Task: estimate the rev-vdW-DF2 result for the elementary step H$_{2}$(ads) + O(ads) → OH(ads) + H(ads) on W(110).
Answer: H–H distance at the transition state (breaking bond) 1.17 Å, r(H···O) of the newly forming bond in the transition structure 1.13 Å, magnitude of the imaginary vibrational wavenumber at the saddle point, slab kept rigid 819 cm-1, net Bader charge on the adsorbate in the activated complex -1.11 e and ZPE correction to the forward barrier -0.05 eV

Task: estimate the rev-vdW-DF2 result for NH$_{2}$ adsorbed on C54-TiSi$_{2}$(111) with Si termination.
Answer: d(N_ads–Si_surf), shortest 1.80 Å, d(N_ads–Ti_surf), shortest 2.29 Å and intra-adsorbate N–H bond length 1.02 Å

Task: estimate the rev-vdW-DF2 result for Al/Rh-terminated RhAl(110) with adsorbed RhH(CO)$_{2}$ (remark: this method missed its lab check).
Answer: ΔE$_{form}$ (ref. Rh(s), CH$_{4}$(g), H$_{2}$O(g), H$_{2}$(g)) 2.18 eV

Q: What does r2SCAN+rVV10 give for an unsupported (001) thin film of β-phase (C2/m) Ga$_{2}$O$_{3}$ with a thickness of 6 cation layers (indexed on a 12.2 × 3.0 × 5.8 Å cell, 2×1 cell, with 1 × (O replaced by 2 Cl) on each face per 37 Å² cell) (remark: not checked against measurements)?
A: The average cation Bader charge in cation layer 1 from the surface (averaged over both surfaces) is 1.88 e, the average cation Bader charge in cation layer 2 from the surface (averaged over both surfaces) is 1.95 e and the average cation Bader charge in cation layer 3 from the surface (averaged over both surfaces) is 1.95 e.

Task: estimate the r²SCAN result for manganese on a platinum site at a coherent twin boundary (CTB) on (111) in Pt (platinum) [Fm-3m] (remark: not checked against measurements).
Answer: ΔE$_{seg}$ (site adjacent to the fault plane, nearest position, negative = segregation favored) 0.036 eV and ΔE$_{seg}$ (most favorable site near the fault, negative = segregation favored) -0.025 eV

Q: What does r²SCAN give for a Ga atom (neighbours O at 1.83, 1.85 and 1.91 Å; H at 1.56 Å; nearest metal Zn at 2.85 Å; 1.56 Å from the defect) at interstitial H (charge -1; as H on metal; nearest metals Ga at 1.6 Å, Zn at 2.4 Å, Ga at 3.0 Å, Ga at 3.2 Å and Zn at 3.3 Å) in non-crystalline Ga-Zn oxide of metal composition Ga:Zn = 1:1 (remark: not checked against measurements; a learned potential made the glass; usually not the lowest form at this charge; without the cell's charged background, about 0.2 eV higher per unit of positive charge; with the core hole its sign may differ)?
A: The Ga 1s XPS binding energy shift (initial-state approximation) referenced to the mean of all Ga sites in the defect-free film is -0.27 eV and the initial-state Ga 1s core-level binding energy shift relative to the same atom in the defect-free structure is -0.28 eV.

Q: What does r2SCAN+rVV10 give for Lu-doped rocksalt Al$_{0.83}$Sc$_{0.17}$N with 12.5% of the cation sites substituted (σ = 0, single SQS configuration, Al$_{34}$Sc$_{8}$Lu$_{6}$N$_{48}$)?
A: The volume per cation is 19.01 Å³.

Q: What does rev-vdW-DF2//r2SCAN+rVV10 give for the reaction Br* + H* → HBr(g) (recombinative desorption) at two neighbouring atoms of a step's edge (Si-Br and Si-H) on otherwise H-covered 4H-SiC(000-1) with bilayer steps (2.62 nm² cell) (remark: r2SCAN+rVV10 missed its lab check on barriers; a spin crossing wasn't calculated; the saddle may be that of another motion)?
A: The forward activation energy is 3.84 eV and the E$_{a}$,rev (from adsorbed products) is 0.10 eV.

Task: estimate the r2SCAN+rVV10 result for W single atom on defective free-standing 1H-MoTe$_{2}$ monolayer with one missing Mo atom (at its adsorption site).
Answer: QTAIM charge of W 0.61 e, local magnetic moment on the W atom from Hirshfeld partitioning 2.38 Bohr magnetons, total magnetization 2 Bohr magnetons and closest W–Te distance 2.54 Å

Q: What does CCSD(T)//ωB97X-D3(BJ) give for the gas-phase dissociative electron attachment e⁻ + CH2NMe2 → NMe2 + CH2⁻ (parent molecule: dimethylaminomethyl radical) (remark: not checked against measurements)?
A: The thermochemical onset at 0 K is 3.45 eV.

Task: estimate the transition-state theory on rev-vdW-DF2//r2SCAN+rVV10 result for the reaction OH* + CF3C2H4SH → C3H4F3S* + H2O on amorphous SiO$_{2}$ with a methylated surface, used as a model of SiOCH, having 2.8 Si-CH$_{3}$ and 1.4 OH per square nanometer (lateral cell area 1.45 nm², under 10 Pa of gas) (remark: this method missed its lab check on sticking probabilities; one patch of a glass that a learned potential made; the slab may have a lower form).
Answer: Arrhenius activation energy for reaction from the adsorbed state (250 °C) 1.54 eV, log10 of the rate constant from the adsorbed state in s⁻¹ at 250 °C -3.1, log10(k$_{rev}$/s⁻¹) at 250 °C 3.5 and log10 of the reaction probability per impingement at T = 250 °C -15.3

Q: What does r2SCAN-D4//ωB97X-D3(BJ) give for the gas-phase dissociative electron attachment e⁻ + Mg(NH2)(OtBu) → Mg(NH2) + OtBu⁻ (remark: not checked against measurements)?
A: The thermochemical onset at 0 K is 2.22 eV.